SrCdGeCl6 (space group No. 102) was studied in r²SCAN+rVV10, where its m_h* (ab plane) equals 1.4 m0 and its effective hole mass along the crystallographic c axis equals 46 m0.